## Ca3Ag2Zn (Cmmm, orthorhombic)
r2SCAN meta-GGA results
shear modulus μ: 15.9 GPa
tensile modulus: 42.0 GPa
negative ratio of transverse to axial strain: 0.32
mass density: 4.48 g/cm^3
modulus of hydrostatic compression: 39.4 GPa
universal elastic anisotropy (AU): 0.16

## NbFe2Pt8 (C2/m, monoclinic)
r2SCAN meta-GGA results
resistivity–mean free path product along the worst axis: 22.3 ×10⁻¹⁶ Ω m²
spin polarization of the current: 13 %

## MnPtSnO6 (P42nm, tetragonal)
r2SCAN+U shifted to the HSE06 gap results
n(0): 2.53
clamped-ion dielectric permittivity ε(∞): 6.41
n(589 nm): 2.79
birefringence in the long-wavelength limit: 0.175
birefringence Δn at 589 nm: 0.150
photon energy hν at the 1 per micron onset of direct absorption: 2.13 eV

## K5PoO6 (C2/m)
HSE06 hybrid DFT results
size of the largest magnetic moment inside any oxygen atomic sphere: 0.29 μ_B

## LaNiSi (P213, cubic)
r2SCAN meta-GGA results
g(EF): 0.88 per eV per atom

## SrLaNi2Ge4 (Amm2, orthorhombic)
r2SCAN meta-GGA results
perceptual lightness L*: 72
CIELAB a*: 0.00
yellowness (b*): 4
CIELAB chroma C*: 4

## NaSCN·2H2O (C2/c, monoclinic)
r2SCAN+rVV10 results
single-crystal elastic constant C44: 6.9 GPa
single-crystal elastic constant C55: 7.0 GPa
single-crystal elastic constant C66: 4.0 GPa
single-crystal elastic constant C15: 6.1 GPa
single-crystal elastic constant C25: -2.3 GPa
single-crystal elastic constant C35: -3.9 GPa

## Li6MgBr2Cl6 (Fm-3m, cubic)
r2SCAN meta-GGA results
maximum chlorine nuclear quadrupole resonance (NQR) frequency: 0.522 MHz

## Ta2PdSe2S4 (C2/m, monoclinic)
r2SCAN+rVV10 results
reflectivity for light of wavelength 450 nm: 36 %
reflectivity for light of wavelength 550 nm: 35 %
reflectivity for light of wavelength 633 nm: 34 %
reflectivity for light of wavelength 650 nm: 34 %

## PtAl (C2/m, monoclinic)
r2SCAN meta-GGA results
unscreened plasma frequency: 4.99 eV
root mean square (RMS) electron velocity on the Fermi surface: 8.94 ×10⁵ m/s
λ × ρ0: 18.9 ×10⁻¹⁶ Ω m²
minimum unscreened plasma frequency: 3.12 eV
largest principal plasma frequency: 6.25 eV
resistivity–mean free path product along the best axis: 12.2 ×10⁻¹⁶ Ω m²

## Ca2Zn2Ge (C2/m, monoclinic)
r2SCAN meta-GGA results
interband imaginary permittivity ε″ at 3 eV: 11
interband imaginary permittivity ε″ at 5 eV: 4.9

## Ag2GeS3 (Cmc21)
r2SCAN meta-GGA results
m*h,a: 0.66 mₑ
hole mass parallel to the c-axis: 1.5 mₑ
mh* along b: 2.4 mₑ